DFT results

GeSi₄Sn₃ [#215] / LDA / density of electronic states g(E) within roughly 0.4 eV on either side of the Fermi level: 0.032 states/eV per atom